## Lu2HfS5 [No. 12], temperature: 300
Boltzmann equation in r2SCAN+rVV10 results
average lattice thermal conductivity at 300 K from the Boltzmann transport equation with r2SCAN: 5.96 W/(m K)
smallest principal value of the lattice thermal conductivity tensor at 300 K from r²SCAN with van der Waals interactions: 2.36 W/(m K)
lattice thermal conductivity anisotropy κ_max/κ_min at 300 K (dispersion-corrected r2SCAN): 3.8
mode-averaged phonon linewidth normalized by frequency at 300 K in r2SCAN with van der Waals corrections: 1.8 %
relative coherence contribution to the lattice thermal conductivity at 300 K (BTE, r2SCAN): 2.00 %

## LiBeAlO3 [No. 160], temperature: 300, grain: 20
Boltzmann equation in r2SCAN results
average lattice thermal conductivity at 300 K from the Boltzmann transport equation with r2SCAN: 29.26 W/(m K)
lowest principal lattice thermal conductivity at 300 K from the phonon Boltzmann equation with r2SCAN force constants: 9.88 W/(m K)
max/min LTC anisotropy at 300 K (DFT-r2SCAN + BTE): 3.94
average relative linewidth ⟨Γ/ω⟩ at 300 K from the r2SCAN phonon Boltzmann equation: 0.89 %
relative coherence contribution to the lattice thermal conductivity at 300 K (BTE, r2SCAN): 1.15 %
r2SCAN orientationally averaged lattice thermal conductivity κ_lat for 20 nm grains at 300 K: 14.4 W/(m K)

## spinel Mg2GeO4, temperature: 300
Boltzmann equation in r2SCAN results
average lattice thermal conductivity at 300 K from the Boltzmann transport equation with r2SCAN: 34.52 W/(m K)
lowest directional κ_L at 300 K (r2SCAN): 34.5 W/(m K)
max/min LTC anisotropy at 300 K (DFT-r2SCAN + BTE): 1.00
average relative linewidth ⟨Γ/ω⟩ at 300 K from the r2SCAN phonon Boltzmann equation: 0.76 %
relative coherence contribution to the lattice thermal conductivity at 300 K (BTE, r2SCAN): 1.97 %

## BiIrSe3 [Pnma], temperature: 300
Boltzmann equation in r2SCAN+rVV10 results
average lattice thermal conductivity at 300 K from the Boltzmann transport equation with r2SCAN: 4.09 W/(m K)
lowest principal lattice thermal conductivity at 300 K from the phonon Boltzmann equation with r2SCAN force constants: 1.93 W/(m K)
max/min LTC anisotropy at 300 K (DFT-r2SCAN + BTE): 4.31
average relative linewidth ⟨Γ/ω⟩ at 300 K from the r2SCAN phonon Boltzmann equation: 0.70 %
relative coherence contribution to the lattice thermal conductivity at 300 K (BTE, r2SCAN): 2.28 %

## LaOSe [No. 142], temperature: 300
Boltzmann equation in r2SCAN results
average lattice thermal conductivity at 300 K from the Boltzmann transport equation with r2SCAN: 2.55 W/(m K)
lowest principal lattice thermal conductivity at 300 K from the phonon Boltzmann equation with r2SCAN force constants: 1.53 W/(m K)
max/min LTC anisotropy at 300 K (DFT-r2SCAN + BTE): 2.00
average relative linewidth ⟨Γ/ω⟩ at 300 K from the r2SCAN phonon Boltzmann equation: 3.32 %
relative coherence contribution to the lattice thermal conductivity at 300 K (BTE, r2SCAN): 13.32 %

## BaSe2 [No. 15], temperature: 300
Boltzmann equation in r2SCAN+rVV10 results
average lattice thermal conductivity at 300 K from the Boltzmann transport equation with r2SCAN: 1.82 W/(m K)
lowest principal lattice thermal conductivity at 300 K from the phonon Boltzmann equation with r2SCAN force constants: 1.50 W/(m K)
max/min LTC anisotropy at 300 K (DFT-r2SCAN + BTE): 1.48
average relative linewidth ⟨Γ/ω⟩ at 300 K from the r2SCAN phonon Boltzmann equation: 2.84 %
relative coherence contribution to the lattice thermal conductivity at 300 K (BTE, r2SCAN): 6.09 %

## RuBeSi [No. 107], temperature: 300, grain: 20
Boltzmann equation in r2SCAN results
remark: without scattering by electrons
average lattice thermal conductivity at 300 K from the Boltzmann transport equation with r2SCAN: 25.95 W/(m K)
lowest principal lattice thermal conductivity at 300 K from the phonon Boltzmann equation with r2SCAN force constants: 23.95 W/(m K)
max/min LTC anisotropy at 300 K (DFT-r2SCAN + BTE): 1.12
r2SCAN orientationally averaged lattice thermal conductivity κ_lat for 20 nm grains at 300 K: 8.7 W/(m K)

## MgAl2SiP4 [No. 31], temperature: 300, grain: 20
Boltzmann equation in r2SCAN+rVV10 results
average lattice thermal conductivity at 300 K from the Boltzmann transport equation with r2SCAN: 34.42 W/(m K)
lowest principal lattice thermal conductivity at 300 K from the phonon Boltzmann equation with r2SCAN force constants: 34.01 W/(m K)
max/min LTC anisotropy at 300 K (DFT-r2SCAN + BTE): 1.02
average relative linewidth ⟨Γ/ω⟩ at 300 K from the r2SCAN phonon Boltzmann equation: 0.46 %
relative coherence contribution to the lattice thermal conductivity at 300 K (BTE, r2SCAN): 0.50 %
direction-averaged lattice thermal conductivity κ_L for 20 nm grains at 300 K from dispersion-corrected r2SCAN: 6 W/(m K)